Calculated properties

According to MS-PBEl, hexagonal GaZnMg (space group P-6m2, #187) has a DOS near E$_F$ (about ±0.4 eV) of 0.293 states/eV per atom.
At the hybrid DFT (HSE06) level, NaLuPo2 (space group R-3m) shows a calculated electronic band gap of 1.7 eV.
According to PET-OMAD-S (machine-learned potential), a neutral Sc-site vacancy (next to 12 Al, 1 La and 3 Sc) in trigonal Al$_8$Sc$_3$La (space group P3m1, #156) (36-atom host supercell, chemical potentials taken from the elemental phases) has a defect formation energy of 2.6 eV.
According to DFT (LDA), Au substituting for Rh in IrRh2Pt (space group P4/mmm) (1 in 16) has a DOS near E$_F$ (about ±0.4 eV) of 1.258 states/eV per atom.
At the DFT (r2SCAN) level, a neutral Pt vacancy (site 1 of 4) in Nb2Pt9Au (space group P4/mmm) (24-atom cell, from the pure elements) shows a defect formation energy of 1.1 eV.
According to DFT-PBEsol, BaPd2P4 (space group I4/mmm) has a formation energy per atom of -0.7 eV/atom.
At the hybrid DFT (HSE06) level, the (010) face of orthorhombic Al$_5$Cu$_2$CoRh$_2$ (space group Amm2, #38) (4.2 Å thick) shows a DOS near E$_F$ (about ±0.2 eV) of 0.329 states/eV per atom, a spin polarization ratio near the Fermi energy of -9.26 % and a largest single-site spin moment (m$_{max}$) of 1.669 Bohr magnetons.
According to vdW-DF-C09, tetragonal NiIr$_2$ (space group I4/mmm, #139) has a calculated electronic band gap of 0.0 eV.
According to r²SCAN+SOC, the (11-20) surface of BaSrIrGa (space group R3m) (4.3 Å film) (remark: doubtful: it includes the strain energy of another functional's geometry) has a surface energy γ of 0.5 J/m².
According to r²SCAN+rVV10, a S-on-Te substitution in rhombohedral BiY$_2$Te (space group R-3m, #166) (1 of 7 replaced) has a ΔE$_{sub}$ of -1.0 eV.
At the MS-B86bl level, Ru2Co2NiAl5 (space group R-3m) (remark: doubtful: it includes the strain energy of another functional's geometry) shows a formation energy per atom of -0.7 eV/atom.
At the PBEsol+SOC level, the (001) face of monoclinic CuSr$_2$P$_2$O$_8$ (space group C2/m, #12) (6.3 Å thick) (remark: not the ground state) shows a VBM depth below vacuum of 5.4 eV.